Calculated properties

HSE06 on r2SCAN geometries predicts that an H atom (neighbours In at 1.78 Å (which has 4 O); nearest O at 2.72 and 2.74 Å) at an O vacancy holding one H (charge -1; as H on metal; the missing O was bonded to 3 In; nearest metals In at 2.0 Å, In at 2.6 Å, In at 2.9 Å, Zn at 3.1 Å and In at 3.6 Å) in amorphous InGaZnO4 of low density (4.75 g/cm³) (remark: such values missed their lab check, which had only other elements; a learned potential made the glass; metals trap two of the electrons, and in HSE06 such forms are almost never as stable as charge +1) has a ²H QCC (C_Q) of 0.050 MHz and an EFG asymmetry parameter η of 0.17.